Computed values

At the DFT (PBEsol) level, Pt3Cd2 (space group C2/m) shows a volume of 16 Å³/atom.
At the PET-OMAD-S (machine-learned potential) level, BeCd4S5 (space group I-4m2) shows a bulk modulus K of 65 GPa.
At the SevenNet-0 (machine-learned potential) level, KBC (space group P63/mmc) (remark: doubtful: it relaxed to a cell whose proportions differ from the given one's by over 8%) shows a lowest zone-centre optic mode frequency (negative when imaginary) of -161.9 cm⁻¹.
According to CAM-B3LYP, NaZnSO4F (space group C2/c, monoclinic) has a calculated minimum direct energy gap of 9.938 eV.